Calculated properties

Ca2Rh5SiB2 (space group P4/mbm, #127) was studied in r2SCAN meta-GGA, where its interband ε2 (0.5 eV) equals 59, its interband ε2 (0.75 eV) equals 31, its interband ε2 (1 eV) equals 20, its interband ε2 (1.25 eV) equals 17, its interband ε2 (1.5 eV) equals 16 and its interband ε2 (2 eV) equals 16.
Within r2SCAN meta-GGA, VFe4Pd (space group F-43m) is found to have an interband ε2 (3 eV) of 17 and an interband ε2 (5 eV) of 7.5.
Within r2SCAN meta-GGA, Y2FeRu3 (space group R-3m, #166) is found to have an interband ε2 (0.5 eV) of 76, an interband ε2 (0.75 eV) of 66, an interband ε2 (1 eV) of 59, an interband ε2 (1.25 eV) of 53, an interband ε2 (1.5 eV) of 45 and an interband ε2 (2 eV) of 28.
Within r2SCAN+rVV10, Ag4SbTe4 (space group C2/m, #12) is found to have an interband ε2 (3 eV) of 15 and an interband ε2 (5 eV) of 5.9.
ordered Hf0.5Zr0.5B2 (space group Immm, #71) was studied in r2SCAN meta-GGA, where its interband ε2 (3 eV) equals 14 and its interband ε2 (5 eV) equals 8.1.
Within r2SCAN meta-GGA, platinum(III) oxide (space group Cmmm, #65) is found to have an interband ε2 (3 eV) of 9.5 and an interband ε2 (5 eV) of 4.4.
Within r2SCAN meta-GGA, Fe3Au2 (space group I4/mmm, #139) is found to have an interband ε2 (0.5 eV) of 38, an interband ε2 (0.75 eV) of 30, an interband ε2 (1 eV) of 28, an interband ε2 (1.25 eV) of 21, an interband ε2 (1.5 eV) of 22 and an interband ε2 (2 eV) of 14.
Within r2SCAN+rVV10, Y4GaGeTe2 (space group P2/m, #10) is found to have an interband ε2 (3 eV) of 9.2 and an interband ε2 (5 eV) of 9.3.
Within r2SCAN meta-GGA, ScZn2Ge (space group P4/mmm, #123) is found to have an interband ε2 (0.5 eV) of 20, an interband ε2 (0.75 eV) of 20, an interband ε2 (1 eV) of 18, an interband ε2 (1.25 eV) of 22, an interband ε2 (1.5 eV) of 31 and an interband ε2 (2 eV) of 36.
CaAl6 (space group P4/nbm, #125) was studied in r2SCAN meta-GGA, where its interband ε2 (3 eV) equals 17 and its interband ε2 (5 eV) equals 3.0.
Within r2SCAN meta-GGA, Pd6SiAs2 (space group P-62m, #189) is found to have an interband ε2 (0.5 eV) of 46, an interband ε2 (0.75 eV) of 33, an interband ε2 (1 eV) of 34, an interband ε2 (1.25 eV) of 28, an interband ε2 (1.5 eV) of 29 and an interband ε2 (2 eV) of 26.
MgCrSe2 (space group P4/mmm, #123) was studied in r2SCAN meta-GGA, where its interband ε2 (3 eV) equals 1.4 and its interband ε2 (5 eV) equals 6.6.
Within r2SCAN meta-GGA, gadolinium (space group Fm-3m, #225) is found to have an interband ε2 (3 eV) of 11 and an interband ε2 (5 eV) of 4.0.
Rh2FeAl (space group Fm-3m, #225) was studied in r2SCAN meta-GGA, where its interband ε2 (0.5 eV) equals 8.3, its interband ε2 (0.75 eV) equals 14, its interband ε2 (1 eV) equals 15, its interband ε2 (1.25 eV) equals 15, its interband ε2 (1.5 eV) equals 20 and its interband ε2 (2 eV) equals 24.
BaPtZn3 (space group Imma, #74) was studied in r2SCAN meta-GGA, where its interband ε2 (3 eV) equals 10 and its interband ε2 (5 eV) equals 5.6.
Within r2SCAN+rVV10, orthorhombic tantalum nickel selenide is found to have an interband ε2 (0.5 eV) of 8.9, an interband ε2 (0.75 eV) of 8.1, an interband ε2 (1 eV) of 7.5, an interband ε2 (1.25 eV) of 6.6, an interband ε2 (1.5 eV) of 8.6 and an interband ε2 (2 eV) of 13.
HfTiZn2In (space group Amm2, #38) was studied in r2SCAN meta-GGA, where its interband ε2 (3 eV) equals 12 and its interband ε2 (5 eV) equals 11.
Within r2SCAN meta-GGA, CaLaCu2Ga2 (space group P-3m1, #164) is found to have an interband ε2 (0.5 eV) of 60, an interband ε2 (0.75 eV) of 39, an interband ε2 (1 eV) of 26, an interband ε2 (1.25 eV) of 24, an interband ε2 (1.5 eV) of 19 and an interband ε2 (2 eV) of 9.0.
Ba2Pd5Pt5 (space group Pmmm, #47) was studied in r2SCAN meta-GGA, where its interband ε2 (0.5 eV) equals 67, its interband ε2 (0.75 eV) equals 31, its interband ε2 (1 eV) equals 28, its interband ε2 (1.25 eV) equals 30, its interband ε2 (1.5 eV) equals 29 and its interband ε2 (2 eV) equals 21.
Within r2SCAN meta-GGA, LaNi2Al9 (space group I41/amd, #141) is found to have an interband ε2 (3 eV) of 17 and an interband ε2 (5 eV) of 7.1.
GaSn (space group Cmcm, #63) was studied in r2SCAN meta-GGA, where its interband ε2 (0.5 eV) equals 116, its interband ε2 (0.75 eV) equals 105, its interband ε2 (1 eV) equals 68, its interband ε2 (1.25 eV) equals 50, its interband ε2 (1.5 eV) equals 36 and its interband ε2 (2 eV) equals 26.
Within r2SCAN meta-GGA, VMo8 (space group I4/mmm, #139) is found to have an interband ε2 (3 eV) of 24 and an interband ε2 (5 eV) of 18.
La8AuSn2 (space group C2/m) was studied in r2SCAN meta-GGA, where its interband ε2 (0.5 eV) equals 79, its interband ε2 (0.75 eV) equals 53, its interband ε2 (1 eV) equals 41, its interband ε2 (1.25 eV) equals 32, its interband ε2 (1.5 eV) equals 28 and its interband ε2 (2 eV) equals 18.
Ba2Au6InSi (space group R-3m, #166) was studied in r2SCAN meta-GGA, where its interband ε2 (3 eV) equals 7.7 and its interband ε2 (5 eV) equals 4.8.
Ni21SnB20 (space group Pm-3m, #221) was studied in r2SCAN meta-GGA, where its interband ε2 (3 eV) equals 8.8 and its interband ε2 (5 eV) equals 8.1.
VIr3 (space group Pmmn, #59) was studied in r2SCAN meta-GGA, where its interband ε2 (3 eV) equals 37 and its interband ε2 (5 eV) equals 10.
LiScTl2 (space group P4/mmm, #123) was studied in r2SCAN meta-GGA, where its interband ε2 (3 eV) equals 13 and its interband ε2 (5 eV) equals 3.4.
YV2Co2 (space group I4/mmm, #139) was studied in r2SCAN meta-GGA, where its interband ε2 (3 eV) equals 19 and its interband ε2 (5 eV) equals 9.3.
Cu5Zn3 (space group Cmmm) was studied in r2SCAN meta-GGA, where its interband ε2 (3 eV) equals 10 and its interband ε2 (5 eV) equals 5.8.
Within r2SCAN meta-GGA, Mo5B2As (space group I4/mcm) is found to have an interband ε2 (3 eV) of 13 and an interband ε2 (5 eV) of 14.
Within r2SCAN+rVV10, Sn3SbTe2 (space group Immm, #71) is found to have an interband ε2 (0.5 eV) of 39, an interband ε2 (0.75 eV) of 16, an interband ε2 (1 eV) of 22, an interband ε2 (1.25 eV) of 57, an interband ε2 (1.5 eV) of 82 and an interband ε2 (2 eV) of 33.
Pd4Bi (space group Imma, #74) was studied in r2SCAN meta-GGA, where its interband ε2 (0.5 eV) equals 81, its interband ε2 (0.75 eV) equals 62, its interband ε2 (1 eV) equals 53, its interband ε2 (1.25 eV) equals 40, its interband ε2 (1.5 eV) equals 33 and its interband ε2 (2 eV) equals 23.